LDA run on (11-20) TaNbC2 surface (P-6m2), d_slab = 4.5 Å finished: mean NN distance = 2.084 angstrom, extent of the slab's atomic coordinates along the surface normal = 2.793 angstrom, shortest interatomic distance = 2.035 angstrom
r²SCAN run on Sc4AlN5 (Immm), (010) surface, 4.4 Å film finished: mean NN distance = 2.101 angstrom, extent of the slab's atomic coordinates along the surface normal = 2.625 angstrom, shortest interatomic distance = 1.992 angstrom